- SrY₂Ir₉ (R-3m, #166): r2SCAN Fermi-level density of states 0.92 per eV per atom
- copper gallium telluride (R3m, #160): r2SCAN+rVV10 Fermi-level density of states 0.14 per eV per atom
- BiSc2O2 (I4/mmm): r2SCAN Fermi-level density of states 0.11 per eV per atom
- LaCu₂In₄ (Pnma, #62): r2SCAN Fermi-level density of states 0.31 per eV per atom
- In₄Sn (C2/m, #12): r2SCAN Fermi-level density of states 0.44 per eV per atom
- La2Ir2O7 (Fd-3m): r2SCAN Fermi-level density of states 0.38 per eV per atom
- Th₆RuTe₂ (P-62m, #189): r2SCAN+rVV10 Fermi-level density of states 1.02 per eV per atom
- HoPdGe (Pmmn, #59): r2SCAN Fermi-level density of states 0.30 per eV per atom
- GaSnSe3 (Cmc21): r2SCAN+rVV10 Fermi-level density of states 0.25 per eV per atom
- V₃Sb₂S₆ (P6₃/mcm, #193): r2SCAN Fermi-level density of states 0.25 per eV per atom
- ScZr₄Ni₅Sn₅ (R3m, #160): r2SCAN Fermi-level density of states 0.30 per eV per atom
- Y₄Ir₂InGe₄ (C2/m, #12): r2SCAN Fermi-level density of states 0.51 per eV per atom